r2SCAN run on CaLaMg2Si2 (P4mm), (001) surface finished: surface energy = 0.67 J/m²